## P-62m NaO(10-10) on Fm-3m CaF2(110)
r²SCAN+rVV10 results
work of separation (WoS): 0.95 J/m^2
minimum distance across the interface d_min: 2.15 Å
interfacial dipole energy: 0.24 eV

## orthorhombic CdP2 (100) covered by trigonal CaMg2As2 (0001)
r²SCAN+rVV10 results
work of separation (WoS): 0.82 J/m^2
minimum distance across the interface d_min: 2.51 Å
interfacial dipole energy: -0.69 eV

## P213 CoSi(100) on Pnma TiB(001)
r²SCAN+rVV10 results
work of separation (WoS): 4.03 J/m^2
minimum distance across the interface d_min: 2.02 Å
V_CPD: 0.80 eV

## tetragonal AgLaOS (103) covered by trigonal AgScSe2 (10-14)
r²SCAN+rVV10 results
work of separation (WoS): 1.32 J/m^2
minimum distance across the interface d_min: 1.96 Å
interfacial dipole energy: 1.12 eV